First-principles data

formula & symmetry & method & result \\
\hline
Eu2O2(CN2) & P-3m1, no. 164 & r²SCAN & dNN(C–N) 1.23 angstrom; dNN(Eu–O) 2.29 angstrom \\
Y6AlS5 (yttrium aluminum sulfide) & C2/m, no. 12 & r²SCAN & dNN(Y–S) 2.80 angstrom; dNN(Y–Al) 2.82 angstrom \\
Ga2SiO4F2 & Pnma, no. 62 & r²SCAN & dNN(Si–O) 1.64 angstrom; dNN(Ga–F) 1.89 angstrom \\
BaCoF5 (barium cobalt fluoride) & C2/m, no. 12 & r²SCAN+U & dNN(Co–F) 1.83 angstrom; dNN(Ba–F) 2.75 angstrom \\
La3Co2Zn2 intermetallic & C2/m, no. 12 & r²SCAN & closest Co–Co contact distance 2.25 angstrom; dNN(Co–Zn) 2.61 angstrom; dNN(La–Co) 2.94 angstrom \\
MoB2 (molybdenum diboride) & P6_3/mmc, no. 194 & r²SCAN & closest B–B contact distance 1.74 angstrom; dNN(Mo–B) 2.22 angstrom \\
Ba2Si3 (barium silicide) & Cmcm, no. 63 & r²SCAN & closest Si–Si contact distance 2.36 angstrom; dNN(Ba–Si) 3.43 angstrom \\
La6Si11 & P21/c & r²SCAN & closest Si–Si contact distance 2.35 angstrom; dNN(La–Si) 3.10 angstrom \\
Zr2AuSb3 (zirconium gold antimonide) & P-4m2, no. 115 & r²SCAN & dNN(Au–Sb) 2.83 angstrom; dNN(Zr–Sb) 2.98 angstrom \\
CuPtSbSe3 & P2_12_12_1, no. 19 & r²SCAN & dNN(Cu–Se) 2.37 angstrom; dNN(Pt–Se) 2.44 angstrom; dNN(Sb–Se) 2.69 angstrom \\
Mg6Rh intermetallic & Cmcm, no. 63 & r²SCAN & dNN(Mg–Rh) 2.69 angstrom \\
Sr2Sn(OH)8 & P2_1/c, no. 14 & r²SCAN & dNN(O–H) 0.96 angstrom; dNN(Sn–O) 2.06 angstrom; dNN(Sr–O) 2.49 angstrom \\
LiB5O7(OH)2 & P2_1/c, no. 14 & r²SCAN & dNN(H–O) 0.98 angstrom; dNN(B–O) 1.35 angstrom; dNN(Li–O) 1.91 angstrom \\
V3Cr5 intermetallic & P4/mmm, no. 123 & r²SCAN & closest Cr–Cr contact distance 2.52 angstrom; dNN(V–Cr) 2.53 angstrom \\
Ce3AgS6 & Cmc21 & r²SCAN & dNN(Ag–S) 2.50 angstrom; dNN(Ce–S) 2.73 angstrom \\
ZnBeS2 (zinc beryllium sulfide) & I-42d, no. 122 & r²SCAN & dNN(Be–S) 2.12 angstrom; dNN(Zn–S) 2.32 angstrom \\